Computed values

Al5P3As2 (Imm2), (100) surface, 7.9 Å film by DFT (LDA) -> electron affinity 4.40 eV
GaGeLi(11-20) (P6<sub>3</sub>mc), film 4.2 angstroms in thickness by DFT (PBEsol) -> electron affinity 3.49 eV
scandium orthoaluminate(11-20) (R3c), film 10.2 angstroms in thickness by DFT (PBEsol) -> electron affinity 2.83 eV
BiSb<sub>3</sub>Se<sub>2</sub>Te<sub>4</sub>, nanosheet by DFT (PBEsol) -> electron affinity 4.44 eV
AlN<sub>3</sub>ScY(11-20) (P3m1), film 6.3 angstroms in thickness by DFT (LDA) -> electron affinity 2.34 eV
GeO<sub>4</sub>Si(1 0 0) (Pmn2<sub>1</sub>), film 8.4 angstroms in thickness by DFT (PBEsol) -> electron affinity 5.82 eV
AlCu<sub>2</sub>GaO<sub>4</sub>(0 0 1) (Pnnm), film 4.4 angstroms in thickness by DFT (PBE) -> electron affinity 3.83 eV
AlGaN<sub>2</sub>(11-20) (P3m1), film 9.4 angstroms in thickness by hybrid DFT (HSE06) -> electron affinity 3.00 eV
WMoSe2Te2 (Pm), sheet, 1 layer by optB88-vdW -> electron affinity 3.83 eV
manganese disulphide (P-1), nanosheet, 1-layer-thick film by r²SCAN+rVV10 -> electron affinity 5.30 eV
wolframite-type nickel tungsten oxide(0 0 1), film 9.8 angstroms in thickness by hybrid DFT (HSE06) -> electron affinity 4.80 eV
Ge<sub>2</sub>SeSnTe<sub>2</sub>(0 1 0) (Cm), film 8.3 angstroms in thickness by HSE06@PBE -> electron affinity 3.88 eV
CdZnSe2 (R3m), (11-20) surface, 6.2 Å film by DFT (PBEsol) -> electron affinity 4.01 eV
Sb2Se2Te, sheet by DFT (PBEsol) -> electron affinity 4.70 eV
magnesium monoxide(1 1 0), film 11.9 angstroms in thickness by DFT (PBE) -> electron affinity 2.17 eV; vs experimental value: MgO (rocksalt, Fm-3m): electron affinity 0.85 eV (300 K)
fluorite strontium difluoride(1 1 0) (Fm-3m), film 12.0 angstroms in thickness by DFT (LDA) -> electron affinity 1.06 eV